Compound; Symmetry; System; Method; Remark; Result
Zr4NiSn; P4/mcc; neutral Sn vacancy, 24-atom cell; AM05; -; N(E) within ~0.4 eV of EF 1.303 states/eV per atom
RhSbS3; -; Ir atom occupying a Rh lattice site in a sheet, 1 in 8; PET-OMat-S (machine-learned potential); -; energy of substitution 0.31 eV
MgZn2S2Se; No. 8; As atom occupying a S lattice site (next to 1 Mg and 3 Zn), 1 in 12; DFT-PBEsol; -; "total spin moment per cell 1 Bohr magnetons; highest spin moment of any atom 0.279 Bohr magnetons"
ordered CdSnP0.5As1.5; No. 5; -; hybrid DFT (HSE06); -; hole conductivity effective mass (directional harmonic mean) 0.087 m_e
TaNb2VN4; No. 156; (11-20) facet, 7.2 Å film; MACE-MPA-0 (machine-learned potential); -; surface energy 2.18 J m-2
aluminum tetraoxycarbide (Al4CO4); No. 36; P atom occupying an Al lattice site (site 1 of 3), 6.25% P; DFT (LDA); doubtful; calculated largest eigenvalue gap in the neighborhood of the Fermi level 1.831 eV
CaAg2GeF8; No. 65; neutral Ge interstitial, 24-atom cell; evGW0@r2SCAN; doubtful; calculated largest eigenvalue gap in the neighborhood of the Fermi level 2.724 eV
ScRhAu2; No. 123; neutral Sc vacancy defect, 32-atom cell, from the pure elements; r2SCAN-L; doubtful: it includes the strain energy of another functional's geometry; defect formation enthalpy ΔHf 3.28 eV
Zr6Co6Li2Ni; Immm; -; SOGGA; -; N(E) within ~0.4 eV of EF 0.906 states/eV per atom
Sc4AsP2Se; P4/mmm; -; MS1; -; "N(E) within ~0.4 eV of EF 0.230 states/eV per atom; alloy formation enthalpy from the Pm-3m parent compounds Sc4As3Se and Sc4P3Se 5.906 meV atom⁻¹"
MgIrRhAl; No. 216; (110) facet, 6.4 Å film; DFT (LDA); -; work function φ 4.79 eV
Rb2AgNiF6; No. 225; -; DFT-PBEsol; -; "N(E) within ~0.2 eV of EF 0.165 states/eV per atom; spin polarization near the Fermi level 99.63 %; highest spin moment of any atom 0.998 Bohr magnetons"
LaTlI; -; 2D form; HISS; -; E_vac − E_CBM 3.57 eV
MgZn2S3; No. 186; Cl atom occupying a S lattice site (next to 3 Mg and 1 Zn), 16.7% Cl; hybrid DFT (HSE06); doubtful: the moment doesn't fit the electron count, so bands are partly filled on this k-mesh; "calculated largest eigenvalue gap in the neighborhood of the Fermi level 1.103 eV; calculated energy gap between occupied and unoccupied states 0.000 eV; total spin moment per cell 0.556 Bohr magnetons; highest spin moment of any atom 0.060 Bohr magnetons"
SnPt3S4Se4; No. 156; neutral S-on-Pt antisite defect (site 2 of 3), 48-atom cell, from the pure elements; PET-OMat-S (machine-learned potential); doubtful: it includes the strain energy of another functional's geometry; defect formation enthalpy ΔHf 2.31 eV
BaMgS2; -; thin (001)-oriented layer, about 9 Å thick (on the ordered crystal's own axes); WC; -; E_vac − E_CBM 2.06 eV
Fe11Si5; No. 221; -; DFT (r2SCAN); -; "N(E) within ~0.4 eV of EF 0.703 states/eV per atom; spin polarization near the Fermi level -7.13 %; highest spin moment of any atom 2.769 Bohr magnetons"
Ag5Ga4; No. 139; (110) facet, 14.0 Å film; MS1; -; work function φ 4.33 eV
K2S3; Cmc21; (100) surface, 10.8 Å film; DFT (r2SCAN); -; ionization potential 4.89 eV
fluorite-type radium fluoride; -; (110) facet, 4.5 Å film; hybrid DFT (HSE06); -; calculated E_gap 7.04 eV
ordered Hf0.75Zr0.25O2; No. 111; neutral O vacancy defect (4-fold site), 24-atom cell, from the pure elements; SevenNet-0 (machine-learned potential); -; defect formation enthalpy ΔHf 6.71 eV
Ti3W3Al2; No. 155; -; r2SCAN+SOC; -; N(E) within ~0.2 eV of EF 1.017 states/eV per atom
Ni4CuAl5; No. 123; (110) facet, 8.2 Å film; DFT-PBEsol; doubtful; N(E) within ~0.2 eV of EF 0.448 states/eV per atom
ordered In0.4Ga0.6As0.2Sb0.8; No. 44; -; DFT-PBEsol; -; "Hill shear modulus 26.09 GPa; Young's modulus (Voigt–Reuss–Hill average) 66.64 GPa; Hill-averaged Poisson ratio 0.277; empirical Vickers hardness estimate 3.940 GPa; speed of sound (longitudinal, polycrystalline) 3.884 km s⁻¹; transverse acoustic velocity vT in polycrystalline form 2.157 km s⁻¹"